Computed values

Compound & System & Theory & Remark & Activation barrier (from the adsorbed state) [eV] & Transition-state energy (relative to the separated reactants) [eV] \\
\hline
fluorine-functionalized amorphous SiO$_{2}$ at a coverage of 4.1 F/nm² & reaction HfCp(NMe2)3 → Hf(C5H5)(NMe2)2* + NMe2* (opening one of the surface's Si-O bonds; HfCp(NMe2)3 = (cyclopentadienyl)tris(dimethylamido)hafnium), surface cell area 1.45 nm² & r2SCAN+rVV10 & this method missed its lab check on barriers; one patch of a glass that a learned potential made; the slab has a lower form & 0.04 & -0.85 \\